Q: What does r²SCAN give for H interstitial in an amorphous In-Zn mixed oxide (In:Zn = 1:5 by moles of metal) (150-atom supercell, sample 3, EF at the CBM, referenced to ½H₂) (remark: a learned potential made the glass; the activation energy is too high, to judge by measurements)?
A: The sum of the lowest formation energy and the long-range migration barrier, charge +1 is -0.09 eV.

Task: estimate the HSE06 result for hydrogen interstitial defect in amorphous In-Sn-Zn oxide of metal composition In:Sn:Zn = 4:1:1 (150-atom supercell, sample 5, EF at the CBM, referenced to ½H₂) (remark: a learned potential made the glass; the activation energy is too high, to judge by measurements on In-Ga-Zn oxides).
Answer: sum of the lowest formation energy and the long-range migration barrier, charge +1 -0.28 eV

Q: What does HSE06 (relaxed in HSE06) give for H interstitial in an amorphous In-Mg mixed oxide (In:Mg = 5:1 by moles of metal) (145-atom supercell, sample 3, EF at the CBM, referenced to ½H₂) (remark: a learned potential made the glass; the activation energy is too high, to judge by measurements on In-Ga-Zn oxides)?
A: The sum of the lowest formation energy and the long-range migration barrier, charge +1 is -0.03 eV.

Q: What does r²SCAN give for H interstitial in an amorphous In-Ge mixed oxide (In:Ge = 5:1 by moles of metal) (155-atom supercell, sample 4, EF at the CBM, referenced to ½H₂) (remark: a learned potential made the glass; the activation energy is too high, to judge by measurements on In-Ga-Zn oxides)?
A: The sum of the lowest formation energy and the long-range migration barrier, charge +1 is -0.40 eV.